First-principles data

| compound | symmetry | theory | remark | bulk modulus K [GPa] |
|---|---|---|---|---|
| Rh2CuGa | Fm-3m | DFT-PBEsol | - | 221 |
| C2InNb4Zn | P-6m2 | DFT-PBEsol | - | 174 |
| Fr2I5P | I4mm | PET-MAD-S 1.6 (machine-learned potential) | - | 11 |
| Li2CaMgBr6 | R3 | DFT-PBEsol | - | 28 |
| BiCl6InRb2 | R3 | PET-MAD-S 1.6 (machine-learned potential) | - | 16 |
| InLuO8P2 | I-4m2 | DFT (LDA) | - | 172 |
| La2SeSn | P4/mmm | hybrid DFT (HSE06) | - | 58 |
| Ta2ZrV2N5 | P3m1 | DFT-PBEsol | - | 321 |
| AlO6Sc2Y | R-3 | DFT-PBEsol | - | 157 |
| ZrSnTaSe4Te2 | Cm | DFT-PBEsol | - | 23 |
| GaPd5Se | P4/mmm | PET-MAD-S 1.6 (machine-learned potential) | - | 129 |
| AlF6Sr | Fm-3m | DFT-PBEsol | - | 51 |
| Cu2Nb | Immm | PET-MAD-S 1.6 (machine-learned potential) | doubtful: it relaxed to a cell whose proportions differ from the given one's by over 8% | 152 |
| PbSnSeTe | R3m | DFT-PBEsol | - | 50 |
| C2HgO6Sr | R-3 | MACE-MPA-0 (machine-learned potential) | - | 71 |
| AlRu6Ta2Zn3 | I4mm | DFT-PBEsol | - | 232 |
| Co4Pt2Ni2Al3Si | Fmm2 | PET-OMat-S (machine-learned potential) | - | 143 |
| Ag2InZn | Cmmm | DFT-PBEsol | - | 91 |
| GeH6K2 | P-3m1 | PET-OMat-S+D3(BJ) (machine-learned potential) | - | 22 |
| Ti3CuAl2 | P3m1 | PET-OMAD-S (machine-learned potential) | - | 94 |
| O6SeSnSr | P312 | DFT-PBEsol | - | 101 |
| Be3Cd2S7Zn2 | R3m | DFT-PBEsol | - | 76 |
| AgLaMgPd | R3m | DFT-PBEsol | - | 67 |
| V2CuGa | Pmmm | PET-MAD-S 1.6 (machine-learned potential) | - | 171 |